| compound | symmetry | system | functional | result |
|---|---|---|---|---|
| InBi | P4/nmm | (100) surface, 9.9 Å film | DFT (PBEsol) | work function φ 4.03 eV |
| NbWCN | No. 25 | neutral N vacancy, supercell size: 32 atoms, reference: pure elements | SevenNet-l3i5 (machine-learned potential) | E_f 2.17 eV |